Computed values

When ScI2Br (Immm) is calculated with r²SCAN+rVV10, the DOS effective mass m*_DOS (holes) is 1.4 m_e, the Nv at 300 K is 4.2e+19 per cm³ and the splitting of the top two valence bands is 0.61 eV.
We ran r²SCAN+rVV10 on orthorhombic indium aluminum sulfide InAlS3 (Cmc21) and found that its DOS effective mass m*_DOS (holes) is 2.2 m_e, its Nv at 300 K is 8.2e+19 per cm³ and its splitting of the top two valence bands is 0.04 eV.
We ran r²SCAN+rVV10 on monoclinic GeSbSe (C2/m) and found that its DOS effective mass m*_DOS (holes) is 0.54 m_e, its Nv at 300 K is 1e+19 per cm³ and its splitting of the top two valence bands is 0.48 eV.
We ran r²SCAN+rVV10 on C6H4HgN4S2 (C2/c) and found that its DOS effective mass m*_DOS (holes) is 3.5 m_e, its Nv at 300 K is 1.6e+20 per cm³ and its splitting of the top two valence bands is 0.00 eV.
We ran r²SCAN+rVV10 on CaGeBr4 (C2) and found that its DOS effective mass m*_DOS (holes) is 2.2 m_e, its Nv at 300 K is 8.4e+19 per cm³ and its splitting of the top two valence bands is 1.09 eV.
When Cu2TiS3 (P21/m) is calculated with r²SCAN+rVV10, the DOS effective mass m*_DOS (holes) is 3.3 m_e, the Nv at 300 K is 1.5e+20 per cm³ and the splitting of the top two valence bands is 0.24 eV.
When monoclinic CuPO3F·2H2O (P21/c) is calculated with r²SCAN+rVV10, the DOS effective mass m*_DOS (holes) is 8.6 m_e, the Nv at 300 K is 6.4e+20 per cm³ and the spacing between the uppermost valence band and the next one of like spin is 0.00 eV.
When triclinic Li3BiO(OH)4·2H2O (P-1) is calculated with r²SCAN+rVV10, the DOS effective mass m*_DOS (holes) is 11 m_e, the Nv at 300 K is 8.6e+20 per cm³ and the splitting of the top two valence bands is 0.03 eV.
When monoclinic Na(NH3)I (P21/m) is calculated with r²SCAN+rVV10, the DOS effective mass m*_DOS (holes) is 1.6 m_e, the Nv at 300 K is 5.2e+19 per cm³ and the splitting of the top two valence bands is 0.23 eV.
We ran r²SCAN+rVV10 on triclinic TaS2Br2 (P-1) and found that its DOS effective mass m*_DOS (holes) is 4.9 m_e, its Nv at 300 K is 2.7e+20 per cm³ and its splitting of the top two valence bands is 0.97 eV.
When K2CaSn2S4 (C2/m) is calculated with r²SCAN+rVV10, the DOS effective mass m*_DOS (holes) is 1.7 m_e, the Nv at 300 K is 5.8e+19 per cm³ and the splitting of the top two valence bands is 1.21 eV.
We ran r²SCAN+rVV10 on monoclinic lithium tetrachloroaurate (C2/c) and found that its DOS effective mass m*_DOS (holes) is 3.5 m_e, its Nv at 300 K is 1.7e+20 per cm³ and its splitting of the top two valence bands is 0.00 eV.
When monoclinic C5H5CdIN6O (P21/c) is calculated with r²SCAN+rVV10, the DOS effective mass m*_DOS (holes) is 13 m_e, the Nv at 300 K is 1.2e+21 per cm³ and the splitting of the top two valence bands is 0.00 eV.
When monoclinic terbium bismuth chloride TbBiCl6 (C2) is calculated with r²SCAN+rVV10, the DOS effective mass m*_DOS (holes) is 6.2 m_e, the Nv at 300 K is 3.9e+20 per cm³ and the splitting of the top two valence bands is 0.43 eV.
We ran r²SCAN+rVV10 on Sn6GeF16 (C2/c) and found that its DOS effective mass m*_DOS (holes) is 6.2 m_e, its Nv at 300 K is 3.8e+20 per cm³ and its splitting of the top two valence bands is 0.00 eV.
We ran r²SCAN+rVV10 on HgNF (P21/c) and found that its DOS effective mass m*_DOS (holes) is 4.1 m_e, its Nv at 300 K is 2.1e+20 per cm³ and its splitting of the top two valence bands is 0.00 eV.